First-principles data

GeSb2Se4 [R3m] by HSE06+D3 -> magnetization M 0.0 μB/atom